Simulation summary

HSE06 (partly with r2SCAN force constants) + T-matrix and Boltzmann transport gives a substitutional O dopant in diamond (C) (q = -1, 1 unpaired spin, defect density 1e20 cm⁻³, without phonon-carrier scattering) (remark: the same calculation in r2SCAN missed its lab check on dopants that give free carriers; leaves out scattering by the defect's spin or reorientation; rough, as its spin state depends on the k-points) an average rate of phonon scattering by defects at 4 THz of 0.43 ns⁻¹, an average rate of phonon scattering by defects at 6 THz of 2.9 ns⁻¹, an average rate of phonon scattering by defects at 8 THz of 17 ns⁻¹, an average rate of phonon scattering by defects at 12 THz of 180 ns⁻¹, an average rate of phonon scattering by defects at 16 THz of 140 ns⁻¹ and an average rate of phonon scattering by defects at 24 THz of 110 ns⁻¹.
r2SCAN + T-matrix and Boltzmann transport predicts that interstitial Mg in wurtzite GaN (space group P6$_3$mc) (+2 charge state, 1 × 10²⁰ defects per cm³, excluding phonon scattering by free carriers) (remark: this method missed its lab check on dopants that give free carriers; the defect's scattering is probably a little low) has an average rate of phonon scattering by defects at 1 THz of 0.046 ns⁻¹, an average rate of phonon scattering by defects at 1.5 THz of 0.26 ns⁻¹, an average rate of phonon scattering by defects at 2 THz of 0.99 ns⁻¹, an average rate of phonon scattering by defects at 3 THz of 9.3 ns⁻¹, an average rate of phonon scattering by defects at 4 THz of 110 ns⁻¹ and an average rate of phonon scattering by defects at 6 THz of 110 ns⁻¹.
r2SCAN + T-matrix and Boltzmann transport predicts that a F atom occupying a C lattice site in 4H-SiC (4H, C(h) site, q = -1, F off-site after relaxation, no phonon-carrier scattering, n$_{def}$ = 1e20 cm⁻³) (remark: this method missed its lab check on dopants that give free carriers; the defect's scattering is probably a little low) has an average rate of phonon scattering by defects at 2 THz of 0.66 ns⁻¹, an average rate of phonon scattering by defects at 3 THz of 4.6 ns⁻¹, an average rate of phonon scattering by defects at 4 THz of 36 ns⁻¹, an average rate of phonon scattering by defects at 6 THz of 170 ns⁻¹, an average rate of phonon scattering by defects at 8 THz of 170 ns⁻¹ and an average rate of phonon scattering by defects at 12 THz of 130 ns⁻¹.
HSE06 (partly with r2SCAN force constants) + T-matrix and Boltzmann transport predicts that a Sb atom occupying an As lattice site in cubic BAs (space group F-43m) (with 1 × 10²⁰ cm⁻³ of charge-neutral defects) (remark: the same calculation in r2SCAN missed its lab check) has an average rate of phonon scattering by defects at 1.5 THz of 0.11 ns⁻¹, an average rate of phonon scattering by defects at 2 THz of 0.41 ns⁻¹, an average rate of phonon scattering by defects at 3 THz of 4.4 ns⁻¹, an average rate of phonon scattering by defects at 4 THz of 55 ns⁻¹, an average rate of phonon scattering by defects at 6 THz of 33 ns⁻¹ and an average rate of phonon scattering by defects at 8 THz of 20 ns⁻¹.